Simulation summary

When ZnNiN$_2$Cl$_2$ (Amm2, no. 38) (at 6 gigapascals) is calculated with rev-vdW-DF2, the largest Cl–ligand distance in the first coordination shell is 2.288 Å and the relative volume variation is -10.23 %.

When FeOCl (P2/c) (+0.5% uniaxial strain along [100]) is calculated with rev-vdW-DF2, the largest Cl–ligand distance in the first coordination shell is 2.349 Å and the average lateral strain is -0.177 %.

We ran PBE+D3(BJ) on AlCl3 (C2/m) (-0.75% biaxial strain in the (001) plane) and found that its largest Cl–ligand distance in the first coordination shell is 2.325 Å and its out-of-plane strain ε$_⊥$ for the (001) orientation is 0.204 %.

When CsAuBr₂Cl (Cm, monoclinic) (at 2 GPa) is calculated with GGA-PBEsol, the largest Cl–ligand distance in the first coordination shell is 2.369 Å and the relative volume variation is -8.336 %.

We ran rVV10 on NiCdCl$_4$ (C2/m, no. 12) (+1.2% uniaxial deformation along [010]) and found that its largest Cl–ligand distance in the first coordination shell is 2.656 Å and its average lateral strain is -0.349 %.

We ran GGA-PBEsol on Mg2TlAlCl8 (Cmmm) (at 0.5 GPa) and found that its largest Cl–ligand distance in the first coordination shell is 2.502 Å and its relative volume variation is -7.649 %.

We ran rev-vdW-DF2 on MnCl$_2$ (C2/m, no. 12) (-1% uniaxial deformation along [100]) and found that its largest Cl–ligand distance in the first coordination shell is 2.524 Å and its average lateral strain is 0.278 %.

We ran GGA-PBEsol on Au$_4$N$_3$Cl$_3$ (C2, no. 5) (+3% uniaxial deformation along [010]) and found that its largest Cl–ligand distance in the first coordination shell is 2.497 Å.

We ran PBE+D3(BJ) on Ag2H2PCl (Pm) (+1% biaxial strain in the (100) plane) and found that its largest Cl–ligand distance in the first coordination shell is 1.396 Å.

We ran GGA-PBE on Rb$_2$FCl (Pma2, no. 28) (-0.5% uniaxial deformation along [100]) and found that its largest Cl–ligand distance in the first coordination shell is 3.306 Å and its average lateral strain is 0.122 %.

When ZnMg$_2$Cl$_6$ (C2/m, no. 12) ((001) in-plane biaxial strain of +2%) is calculated with PBE+D3(BJ), the largest Cl–ligand distance in the first coordination shell is 2.518 Å and the out-of-plane strain ε$_⊥$ for the (001) orientation is -1.307 %.

When AuTe₂Cl (Cmcm, orthorhombic) (+0.5% uniaxial strain along [100]) is calculated with GGA-PBE, the largest Cl–ligand distance in the first coordination shell is 3.666 Å and the average lateral strain is -0.154 %.

When cotunnite (PbCl$_2$) (+0.8% uniaxial deformation along [100]) is calculated with GGA-PBEsol, the largest Cl–ligand distance in the first coordination shell is 3.080 Å and the average lateral strain is -0.229 %.

When Cs$_4$As$_3$Cl$_3$ (Cm, no. 8) ((001) in-plane biaxial strain of -1%) is calculated with r²SCAN, the largest Cl–ligand distance in the first coordination shell is 3.603 Å.

When AlCuCl$_2$Br$_2$ (Cm, no. 8) (-2% uniaxial deformation along [010]) is calculated with PBE+D3(BJ), the largest Cl–ligand distance in the first coordination shell is 2.357 Å and the average lateral strain is 0.466 %.

When Ce$_2$Cl$_3$Br$_3$ (Pm, no. 6) (-1.2% uniaxial deformation along [010]) is calculated with GGA-PBE, the largest Cl–ligand distance in the first coordination shell is 3.625 Å and the average lateral strain is 0.720 %.